First-principles data

Within RPBE ΔSCF on r2SCAN+rVV10 geometries, a surface Mo atom (bonded to 10 Mo, and to F of the adsorbate; level with the adsorbate-free surface's top heavy atom; one of 4 alike) beside reacted F2 (split into 2 × F (on Mo)) on clean Mo(110) (adsorbed at a surface density of 0.89 × 10¹⁴ per cm²) (remark: its lab check passed, but had no case like this; other products may be lower) is found to have an E$_{B}$(Mo 3d5/2) (E$_{F}$ = 0, calibrated to one experimental line) of 227.85 eV and a Mo 3d5/2 chemical shift referenced to the substrate's own Mo 3d5/2 line of -0.05 eV.